Calculated properties

With r2SCAN+rVV10, we obtain for Si₂H₆ adsorbed on H-terminated Si(110), with one H on each top Si atom (coverage 0.80 × 10¹⁴ cm⁻², molecular state) a vacuum level shift on adsorption of 0.01 eV.

Calculations on an Al atom (bonded to 4 O at 1.70 to 1.79 Å; 1.4 Å into the amorphous Al2O3 from the interface) in a stack of cation-terminated In₀.₅Ga₀.₅As(001) capped with Al₂O₃ with PBEsol ΔSCF on HSE06 geometries (remark: atoms' shifts narrowly missed their lab check; one small model of the interface; the alloy is an ordered stand-in; the frozen core made Al's shifts 12% off in test molecules) yield a core-level Al 2p binding-energy shift (relative to the mean line inside the amorphous Al2O3) of -0.47 eV, an initial-state part of the Al 2p shift (relative to the mean line inside the amorphous Al2O3) of -0.28 eV and a final-state (screening) part of the Al 2p shift (relative to the mean line inside the amorphous Al2O3) of -0.19 eV.

Calculations on Ag in place of one Al atom 4.4 Å below the Al/Ir-terminated IrAl(110) surface with rev-vdW-DF2 (remark: this method missed its lab check on pure metals) yield a substitution energy (Ag taken from solid Ag, Al returned to solid Al) of 3.33 eV.

Calculations on the gas-phase dissociative ionization e⁻ + Ir(CO)(CNMe) → Ir(CO) + CNMe⁺ + 2 e⁻ (CNMe: methyl isocyanide) with ωB97M-V//ωB97X-D3(BJ) (remark: not checked against measurements) yield a thermochemical threshold energy at 0 K of 13.70 eV.

With LAK ΔSCF on r2SCAN geometries, we obtain for an O atom (neighbours In at 2.06 Å (which has 6 O), In at 2.06 Å (6 O), In at 2.10 Å (6 O)) in amorphous-phase In₂O₃ (defect-free, melt-quenched sample 3) (remark: not checked against measurements; a learned potential made the glass) a core-level O 1s binding-energy shift (relative to its element's mean in the defect-free film) of -0.56 eV.

With LAK on r2SCAN geometries, we obtain for an O atom (bonded to 1 In and 2 Ga; 2.73 Å from the defect) at an O vacancy (charge +2; the missing O was bonded to 3 In; nearest metals In at 2.2 Å, In at 2.3 Å, In at 2.4 Å, Zn at 2.8 Å and Ga at 3.4 Å) in amorphous InGaZnO4 (cooled at 3 K/ps) (remark: such values missed their lab check; a learned potential made the glass; includes a lasting rearrangement of the glass) a quadrupole coupling C_Q of ¹⁷O of 5.88 MHz.

Calculations on the Ge–Si bond-breaking step in the wet etching of SiGe (modeled by the GeH₂(SiH₃)-SiH₃ cluster) by aqueous HF with HCl (3 extra explicit H2O, [preassociated etchant] = 1 M, direct route, no adduct) with ωB97M-V/SMD//B3LYP-D4 (remark: this method missed its lab check; ωB97M-V's barriers for Ge and SiGe are far above those from measured etch rates) yield a Gibbs energy barrier at 25 °C (largest rise from the reactants or any minimum reached first) of 172.9 kJ/mol and a log10 of the Eyring rate per bond in s⁻¹ (25 °C, 1 mol/L of preassociated etchant) of -17.5.

Calculations on one HCl molecule in threefold-coordinated (sp²) amorphous BN with rev-vdW-DF2 on r2SCAN+rVV10 geometries (remark: not checked against measurements; the glass is a bond-switching model; for the intact gas, which may also react with the glass) yield a solution energy at the lowest site (from the free gas, negative if bound, median over 5 cells) of -0.39 eV.

Calculations on OH⁻ attack on a GeF₃-SnH₃ cluster representing GeSn with Ge–Sn bond rupture in aqueous medium (explicit solvation by 3 further H2O, 1 mol dm⁻³ etchant, by an associative mechanism) with ωB97M-V/C-PCM//B3LYP-D4 (remark: this method missed its lab check) yield a Gibbs energy of the reactant complex relative to the separated reactants (25 °C) of 40.2 kJ/mol, a Gibbs energy of the first intermediate relative to the separated reactants (adduct, 25 °C) of -72.4 kJ/mol, a Gibbs energy of the second transition state relative to the separated reactants (Ge-O forms and Ge-Sn breaks, 25 °C) of 24.9 kJ/mol, a Gibbs energy of the second intermediate relative to the separated reactants (with the bond broken and a new group on the center, 25 °C) of 11.8 kJ/mol, a Gibbs energy of the third transition state relative to the separated reactants (H transfer, 25 °C) of 26.9 kJ/mol and a Gibbs energy of the third intermediate relative to the separated reactants (with the bond broken and a new group on the center, 25 °C) of 23.3 kJ/mol.

With scalar-relativistic CCSD(T), we obtain for a neutral Cr atom interacting with a neutral Cs atom in vacuum (energies in the center-of-mass system, classical scattering by the repulsive branch of the lowest state identified) (remark: not checked against measurements; less sure, as one determinant describes the pair poorly) a momentum-transfer cross section (at 100 eV) of 4.70 Å², a momentum-transfer cross section (at 300 eV) of 2.88 Å², a momentum-transfer cross section (at 1000 eV) of 1.51 Å² and a momentum-transfer cross section (at 3000 eV) of 0.785 Å².

Calculations on the appearance of F⁺ from gaseous IrHF under electron impact (co-products: IrH + 2 e⁻) with ωB97M-V//ωB97X-D3(BJ) (remark: not checked against measurements; a ground state's spin is unsure) yield a thermochemical threshold energy at 0 K of 21.42 eV.

Calculations on an Al dopant on a La site (AlLa) in hexagonal lanthana in P-3m1 (total spin moment of 1 μB in the +1 charge state and 0 μB in the 0 charge state) with DD-r2SCAN (remark: such values missed their lab check) yield an emission width at 0 K (electron capture at charge +1) of 0.48 eV.

With r2SCAN+rVV10, we obtain for a substrate-free Hf₀.₅Zr₀.₅O₂ film 5 cation layers thick, cut parallel to the (101) plane of the tetragonal P42/nmc crystal (orientation given in the axes of a 3.6 × 3.6 × 5.2 Å cell, Hf planes alternating with Zr planes, both faces clean) (remark: not checked against measurements) a surface stress along the cell's 7.16 Å edge (positive if tensile) of 5.76 N/m, a surface stress perpendicular to the cell's 7.16 Å edge (positive if tensile) of 4.88 N/m and a magnitude of the shear surface stress along the cell's 7.16 Å edge of 0.02 N/m.

With RPBE//rev-vdW-DF2, we obtain for the surface reaction IrCl₂_ads → IrCl_ads + Cl_ads on single-crystal Ir(111) (remark: this method puts whole depositions too far uphill; a bond is so stretched that an adsorbate may be little more than its pieces) a reaction energy (each species adsorbed separately) of -0.17 eV.

With B3LYP-D4/C-PCM, we obtain for the intermediate in the aqueous cleavage of the Sn-O bond of Sn(OH)3-OSn(OH)3 (a cluster model of SnO2) by HF with H3O⁺ (3 further explicit waters, etchant at 1 mol/L, its parts already together, a path on which the metal first binds the new group; at this point: with the bond whole and a new group other than water on the metal) a Sn-O distance (bond to the leaving group) of 2.094 Å, a Sn-F distance (new bond) of 1.997 Å and an angle between the new bond and the bond to the leaving group of 89 degrees.

Calculations on a Sb dopant on an Al site (SbAl) in monoclinic Al₇InN₈ in Cm (ordered alloy, 2a site coordinated by 4 N at an average distance of 1.91 Å, Δμ_Sb = -0.5 eV and Δμ_Al = -3.06 eV relative to the elemental phases) with r2SCAN with HSE06 band edges (remark: not checked against measurements) yield a formation energy with Fermi level at valence band top (charge +2) of -1.56 eV, a formation energy with Fermi level at valence band top (charge +1) of 1.11 eV, a formation energy with Fermi level at valence band top (charge 0) of 4.07 eV, a formation energy with Fermi level at valence band top (charge -1) of 8.52 eV and a formation energy with Fermi level in mid gap of 2.97 eV.

Calculations on wurtzite-structure Al₀.₇₅Sc₀.₂₅N with 12.5% of its cation sites occupied by Y (zero pressure, one Al₃₀Sc₁₂Y₆N₄₈ SQS) with r2SCAN+rVV10 yield a longitudinal sound speed along c at open circuit of 8.36 km/s.

Calculations on wurtzite-structure Al₀.₇₅Sc₀.₂₅N with 8.33% of its cation sites occupied by Lu (zero pressure, one Al₃₂Sc₁₂Lu₄N₄₈ SQS) with DFT-PBEsol (remark: not checked against measurements) yield a lattice constant a of 3.281 Å and a lattice constant c of 5.003 Å.

With hybrid DFT (HSE06), we obtain for ZrO₂ (polar orthorhombic Pca2₁) doped with K on 6.25% of the cation sublattice and charge-balanced by vacancies on 4.69% of O sites (zero pressure, one Zr₃₀K₂O₆₁ SQS) (remark: not checked against measurements; a more distorted form of the stress-free polar phase is lower) a Hill bulk modulus of 181 GPa and a Hill shear modulus of 90 GPa.

Calculations on CpH(ads) on Ru(10-15) with RPBE//rev-vdW-DF2 (remark: the same calculation in rev-vdW-DF2 missed its lab check on binding energies) yield a harmonic free energy of adsorption at 10 Pa (200 °C) of -0.29 eV, a harmonic free energy of adsorption at 10 Pa (300 °C) of -0.01 eV and a harmonic free energy of adsorption at 10 Pa (400 °C) of 0.25 eV.

With r2SCAN+rVV10, we obtain for acetylacetone (enol) adsorbed on bare Si0.5Ge0.5(100), with buckled dimers (p(2×2)) (coverage 0.82 × 10¹⁴ cm⁻², molecular state) (remark: one random arrangement of the alloy) a shortest bond from adsorbate C to surface Ge of 2.04 Å and a shortest bond from adsorbate O to surface Si of 1.70 Å.

Calculations on interstitial C at the asymmetric 35.4° grain boundary (1 -4 1)/(-11 -4 5) (Σ27) in bcc Mo (site ranked 7 of 67 from the most stable by a learned potential, 0.79 solute atoms per nm²) with DFT-PBEsol (remark: not checked against measurements) yield a segregation energy from its most stable site in bulk Mo (negative if bound) of -2.05 eV.

Calculations on a surface O atom (bonded to H and Si, and to Si of the adsorbate; donating an H bond to O; 0.1 Å below the adsorbate-free surface's top heavy atom) beside intact adsorbed SiF2 on amorphous SiO₂ bearing 4.1 OH groups per square nanometer (adsorption density 0.69 nm⁻²) with PBEsol ΔSCF on r2SCAN+rVV10 geometries (remark: its lab check passed, but had no case like this; one small patch, and a learned potential made the glass; the surface is metastable, as it has a lower form; at best metastable, as a reacted form is lower) yield a core-level O 1s binding energy (from the vacuum level of the adsorbate-free surface, calibrated to one measured line) of 538.81 eV and a core-level O 1s binding-energy shift (relative to the substrate's own line) of 0.65 eV.

Calculations on a Nb dopant on a C site (NbC) in 3C-silicon carbide in F-43m with DD-RSH-CAM (remark: a further charge may be stable) yield a highest stable charge of 3 e and a lowest stable charge of 0.00 e.

Calculations on a neutral Li atom interacting with a neutral Pt atom in vacuum (lowest-energy spin-unrestricted solution found) with scalar-relativistic r2SCAN yield a net number of unpaired spins (0.125 Å apart) of 1, a net number of unpaired spins (0.15 Å apart) of 1, a net number of unpaired spins (0.2 Å apart) of 1, a net number of unpaired spins (0.25 Å apart) of 1, a net number of unpaired spins (0.3 Å apart) of 1 and a net number of unpaired spins (0.35 Å apart) of 1.

With RPBE, we obtain for Si on Ir's site paired with one Ir vacancy in IrSi in Pnma (remark: the same calculation in r2SCAN missed its lab check on diffusion in compounds; the perfect crystal would probably distort at 0 K; a lower path may exist; the crystal distorts easily, so it may depend on the cell; may not be converged with the cell's size) an activation energy of diffusion, formation plus migration (along a, stoichiometric crystal at 300 °C) of 7.66 eV, an activation energy of diffusion, formation plus migration (along b, stoichiometric crystal at 300 °C) of 6.90 eV and an activation energy of diffusion, formation plus migration (along c, stoichiometric crystal at 300 °C) of 7.52 eV.

Calculations on ε-Cu3Sn in Pmmn (with the a axis shorter than b) with RPBE (remark: not checked against measurements) yield an electron-phonon coupling constant λ of 0.299, a transport electron-phonon coupling constant λ_tr (along a) of 0.297, a transport electron-phonon coupling constant λ_tr (along b) of 0.312, a transport electron-phonon coupling constant λ_tr (along c) of 0.326 and a logarithmic average phonon energy ω_log of 11.0 meV.

With r2SCAN+rVV10, we obtain for the ligand transfer F* + TiCl4 → Cl* + TiFCl3, which hands Cl to a top Sn atom (originally bonded to 6 F) on (001) surface of SnF₄ (A = 1.65 nm² per surface cell) a length of the new Cl-Sn bond in the product of 2.27 Å.

With r2SCAN-D4//ωB97X-D3(BJ), we obtain for the gas-phase dissociation GaMe2(OCH2CF3) → GaMe2 + OCH2CF3 (remark: not checked against measurements) a bond dissociation energy at 0 K of 4.10 eV.

With hybrid DFT (HSE06), we obtain for Cr on Hf's site in monoclinic HfO2 in P21/c (charge +2, spin 1, about C1 symmetry, nucleus: Hf with 7 O at 2.03 to 2.24 Å, 3.08 Å from the atom with the most spin) (remark: hardly checked against measurements for such a metal; a lower, rearranged state exists; the isotropic part lacks core polarization) a principal ¹⁷⁷Hf hyperfine value (smallest in size) of 17.0 MHz, a principal ¹⁷⁷Hf hyperfine value (middle in size) of 17.5 MHz and a principal ¹⁷⁷Hf hyperfine value (largest in size) of 20.5 MHz.

With r2SCAN+rVV10//rev-vdW-DF2, we obtain for the reaction Ti(N(CH3)2)4(g) + 2 SiH4(g) → TiSi2(s) + 4 CH3NCH2(g) + 6 H2(g) (remark: this method missed its lab check, putting depositions too far uphill) an electronic reaction energy of 5.25 eV, a reaction free energy with each gas at 1 bar (200 °C) of 0.16 eV, a reaction free energy with each gas at 1 bar (300 °C) of -0.73 eV and a reaction free energy with each gas at 1 bar (400 °C) of -1.64 eV.

With RPBE, we obtain for sigma-5 (210)[001] symmetric tilt grain boundary in fcc Cu with Au impurity (one solute per 0.86 nm² of boundary area) (remark: only its sign in r2SCAN was checked against measurements) a Rice-Wang change in the work of separation per solute atom (negative if embrittling) (solute left where the cleavage finds it) of -0.08 eV.